Computed values

crystal, symmetry, system, functional, remark, net magnetic moment [μB per atom]
TaMnFe2Co4As4, Pm, -, rMS-RPBEl, -, 0.9
FeSb2O6, P42/mnm, "(100) surface, 4.7 Å film", PBEsol, -, 0.5
Fe2InGa3Se8, C2, -, HSE06, -, 0.6
Fe2HfF8, I-42m, "(1 1 0) surface plane, 10.4 Å thick film", PBEsol+U, -, 0.7
FGT, P63/mmc, "sheet, 1 layer thick", TM, -, 1.1
FeCo3Ni2, C2/m, -, PBEsol, -, 1.4
CrPd4, -, "(001) film, approximately 8 Å thick, with Ta on the outermost Cr sites", r2SCAN, -, 0.4
CoCrO4, Cmcm, -, r2SCAN, -, 0.5
gadolinium orthogallate, C2/m, -, PBEsol+SOC, -, 1.4
Np2Se5, P42/nmc, "(001) surface, 10.3 Å film", HSE06, "doubtful: the k-mesh, or the interpolation on it, may be too coarse", 1.0
Co3PdNi2, P3m1, "(11-20) surface, 5.1 Å film", HSE06, -, 1.4
RuCo2Ni2Al5, Amm2, "(010) surface, 6.0 Å film", vdW-DF2, -, 0.0
TiNiSi-type MnNiGe, -, -, LDA, -, 1.0
KCoCl3, P63/mmc, "(10-10) surface plane, 11.8 Å thick film", PBEsol, -, 0.6
CeAgGe, -, "(11-20) film, about 9 Å thick, with Nd for the outermost Ce", PBEsol, doubtful, 0.7
MnSnSe4, P2/m, "sheet, 3 layers", PBEsol+SOC, -, 0.5
RbLiRhF6, P312, "(11-20) surface plane, 10.5 Å thick film", PBEsol, -, 0.1
PtPd2Ni4, R3m, -, PBEsol, -, 0.5
MoFeRhNi, I-4m2, -, PBEsol, -, 0.6
copper chromium disulfide, R3m, -, AM05, -, 0.8
Li2MnBr2Cl2, Pmm2, -, HSE06, -, 0.7
Fe3Co4Ge2, P-3m1, "(0001) surface, 14.8 Å film", PBEsol, -, 1.5
TiAu2Al, P4/mmm, -, LDA, -, 0.0
Cr2Rh3Pt4, C2/m, "(0 0 1) surface plane, 7.6 Å thick film", r2SCAN, not the ground state; doubtful, 0.3